DFT results

GaAs(110) slab with a single H adsorbed on every top-layer As and a single OH on every top-layer Ga, band of the O-H stretch of weakly hydrogen-bonded OH bonded to Ga (one mode per cell) at the reacting site after the step O-H* + SiMe3(NMe2) → O-SiMe3* + HNMe2, A_cell = 1.4 nm²; GGA-PBEsol (remark: not checked against measurements; the product may have lower forms); infrared intensity (per cell, field normal to the surface): 48 km/mol
Si(111) slab bearing a single chemisorbed OH on every top-layer atom, band of the bend of OH bonded to Hf and Si (2 modes per cell) at the reacting site after the step O-H* + HfCl4 → O-HfCl3* + HCl, A_cell = 1.2 nm²; GGA-PBEsol (remark: not checked against measurements; an idealized termination; the product may have lower forms; rough, from few k-points); infrared intensity (per cell, summed over both in-plane directions): 340 km/mol
aminated monoclinic HfO2(001), with 3.8 bridging NH2 and 3.8 bridging OH per nm², band of the bend of OH bonded to two Hf (the lower in wavenumber of 2 such; 3 modes per cell) at the reacting site before the step N-H* + HfCl4 → N-HfCl3* + HCl, 1.1 nm² cell; rev-vdW-DF2 (remark: not checked against measurements); infrared intensity (per cell, field normal to the surface): 42 km/mol
α-cristobalite SiO2(101) with 4.9 single silanols per nm², band of the antisymmetric Si-O stretch of OH bonded to Si (one mode per cell) at the reacting site before the step Si-O-H* + HfCl4 → Si-O-HfCl3* + HCl (earlier: SiCl4 binds at O-H and loses Cl as HCl, then H2O replaces the grafted group's Cl with OH, releasing HCl (three times)), 1.6 nm² cell; GGA-PBEsol (remark: not checked against measurements; rough, from few k-points); infrared intensity (per cell, summed over both in-plane directions): 100 km/mol
bare molybdenum (110) substrate, band of the C-H stretch of CH bonded to two C and two Mo (4 modes per cell) at the reacting site after the step RuCp2 → Ru(C5H5)* + C5H5*, A_cell = 1.1 nm²; GGA-PBEsol (remark: not checked against measurements; the product may have lower forms); infrared intensity (per cell, field normal to the surface): 0.6 km/mol
β-Si3N4(0001) surface terminated with 6.0 NH2 and 6.0 NH per nm², band of the Hf-N stretch of N bonded to two C and Hf (mixed with the skeletal bend at N bonded to two C and Hf; one mode per cell) at the reacting site after the step N-Hf(NH2)(NMe2)2* + NH3 → N-Hf(NH2)2(NMe2)* + HNMe2 (earlier: Hf(NMe2)4 binds at N-H and loses NMe2 as HNMe2, then NH3 replaces the grafted group's NMe2 with NH2, releasing HNMe2), A_cell = 1.5 nm²; GGA-PBEsol (remark: not checked against measurements; another conformer than in r2SCAN+rVV10; the product may have lower forms; less sure, as it couples to atoms that were held; rough, from few k-points); infrared intensity (per cell, summed over both in-plane directions): 41 km/mol
hydroxyl-covered (0001) face of alpha-Al2O3 with 15.3 bridged OH groups/nm², band of the antisymmetric Si-C stretch of CH3 bonded to Si (mixed with the Al-O stretch of OH bonded to two Al; rock of CH3 bonded to Si; 2 modes per cell) at the reacting site before the step O-SiMe3* + AlMe3 → O-AlMe2* + SiMe4 (earlier: SiMe3(NMe2) binds at O-H and loses NMe2 as HNMe2), A_cell = 1.4 nm²; r²SCAN+rVV10 (remark: not checked against measurements); infrared intensity (per cell, field normal to the surface): 16 km/mol
bare ruthenium (0001) substrate, band of the skeletal bend at C bonded to two C and N (mixed with the skeletal bend at CH bonded to two C and Ru; the highest in wavenumber of 3 such; one mode per cell) at the reacting site after the step aniline → NHPh* + H* (aniline dissociates at a bond to H), A_cell = 1.0 nm²; GGA-PBEsol (remark: not checked against measurements; the product may have lower forms); infrared intensity (per cell, field normal to the surface): 0.2 km/mol